DFT results

We ran HSE06 on r2SCAN geometries on an O atom (neighbours Ga at 1.88 Å (which has 3 O), Ga at 1.88 Å (4 O), Zn at 2.08 Å (4 O), Zn at 2.34 Å (4 O); 2.84 Å from the defect) at an O vacancy holding one H (charge +1; as H on metal; the missing O was bonded to 1 In, 1 Ga and 1 Zn; nearest metals Ga at 1.5 Å, Zn at 2.4 Å, In at 3.3 Å, Zn at 3.4 Å and Zn at 3.4 Å) in amorphous InGaZnO4 of low density (5.24 g/cm³) (remark: such values missed their lab check; a learned potential made the glass) and found that its ¹⁷O quadrupole coupling constant (C_Q) is 4.13 MHz and its EFG tensor asymmetry is 0.59.